DFT-PBEsol gives neutral La_Bi in LaBiAl2O6 in I-42m (40-atom cell) an average outward movement of the atoms coordinating the defect site of -0.002 angstrom and a greatest distance moved by any host atom of 0.034 angstrom.
LDA+SOC gives VGe2Sb (11-20) in R3m (3.6 Å film) an E_vac − E_VBM of 4.94 eV.
r²SCAN+D3(BJ) predicts that a sheet of 3R-WS2 in R3m (3 layers) has a cleaving energy of 0.47 J/m².
r²SCAN+D3(BJ) gives Ga_Sn in ZrSnSe4 in P-3m1 (1 in 4) a lattice constant a of 3.777 angstrom, a cell parameter along the c axis of 12.27 angstrom, a ⟨d⟩ from the doped site to its 6 NNs of 2.625 angstrom and a ΔV_atom/V_atom of -2.495 %.
rev-vdW-DF2 gives Nb2Mo3 in I4/mmm a N(E) within ~0.2 eV of E_F of 0.547 states/eV per atom.
SevenNet-l3i5 (machine-learned potential) gives a neutral O vacancy in Zr4Pd2O in Fd-3m (28-atom cell, from the pure elements) a defect formation energy of 6.02 eV.
DFT (LDA) predicts that a two-dimensional (2D) nanosheet of WSeTe in Pnnm (2 layers) has an E_vac − E_VBM of 4.99 eV.
DFT-PBE predicts that Na_Ba in BaTiO3 in Amm2 (under +1% of biaxial strain in the (001) plane, 1 in 6) (remark: doubtful: it includes the strain energy of another functional's geometry) has a substitutional energy of 4.20 eV.
DFT-PBEsol predicts that a thin film exposing the (101) face of Al2Cu (about 10 Å thick, with Ru for the outermost Cu) has a N(E) within ~0.2 eV of E_F of 0.387 states/eV per atom.
r²SCAN+rVV10 predicts that Ta3Mo2 in Fmmm has a N(E) within ~0.2 eV of E_F of 0.778 states/eV per atom.
PBE+D3(BJ) gives a two-dimensional (2D) nanosheet of Ta2SSe3 in Pm (1 layer) an average nearest-neighbor distance ⟨d_NN⟩ of 2.528 angstrom, a geometric thickness (center to center of the outermost atoms) of 3.419 angstrom, a lattice constant a of 3.405 angstrom and a b-axis length of 5.906 angstrom.
BLYP+D3(BJ) predicts that ilmenite-type MgSnO3 (0001) in R-3 (4.8 Å film) has a calculated min. direct gap of 3.087 eV.
HSE06@PBE gives CdAs (010) in Pbca (3.9 Å film) an electron affinity (EA) of 3.54 eV.
DFT-PBEsol predicts that the (11-20) surface of LuHf2Zr in P-6m2 (6.4 Å film) has a N(E) within ~0.2 eV of E_F of 1.227 states/eV per atom.
rSCAN predicts that CaF2-type PtAl2 (110) (8.4 Å film) (remark: doubtful: it includes the strain energy of another functional's geometry) has a surface formation energy of 1.39 J/m².
In experiments on TaN (phase not stated), the work function is 4.3 eV (film, approximate, gate metal). revPBE predicts that epsilon-TaN (10-10) in P-62m (7.4 Å film) has a vacuum work function of 4.20 eV.